HSE12 run on Al2Pt3 [P63/mmc, #194] finished: computed bandgap = 0.0 eV